First-principles data

| Formula | Case | Theory | Remark | Result |
|---|---|---|---|---|
| interfacial O-vacancy–NH complex at the orthorhombic Hf<sub>0.5</sub>Zr<sub>0.5</sub>O<sub>2</sub>(100)/amorphous Al<sub>2</sub>O<sub>3</sub> interface | within non-crystalline Al<sub>2</sub>O<sub>3</sub>, 0.0 Å from interface no. 1 | HISS | one site in one model; a lower structure may be missing; not checked against measurements | binding energy (positive if bound) relative to a free NH radical (Fermi level at mid-gap of orthorhombic Hf0.5Zr0.5O2) 2.94 eV |
| O vacancy with added NH near the a-Al<sub>2</sub>O<sub>3</sub>/a-SiO<sub>2</sub> interface | within non-crystalline Al<sub>2</sub>O<sub>3</sub>, 1.2 Å from interface no. 1 | HISS | one site in one model; not checked against measurements | binding energy (positive if bound) relative to a free NH radical, charge 0 before and after 6.93 eV; binding energy with respect to the gas-phase NH radical (positive when bound) for E<sub>F</sub> at the conduction band edge of amorphous Al<sub>2</sub>O<sub>3</sub> 6.93 eV |